## Ru self-diffusion along the Σ7 (21-30)[0001] symmetric tilt grain boundary in hcp Ru
r²SCAN results
remark: this method missed its lab check
v_Ru migration energy, [0001] direction: 1.17 eV
v_Ru migration energy, [4-510] direction: 1.95 eV
migration energy of the Ru self-interstitial atom (SIA) in the [0001] direction: 0.74 eV

## Ru self-diffusion along the coincidence interface of Ru(0001) with β-Si3N4(0001), near-coincidence 25:3 cell, rotated through 30°, Si3N4 layer under 2.6% and 2.6% in-plane strain
RPBE results
remark: the same calculation in r2SCAN missed its lab check; an idealized interface
v_Ru migration energy, [2-1-10] direction: 1.84 eV
v_Ru migration energy, [01-10] direction: 1.84 eV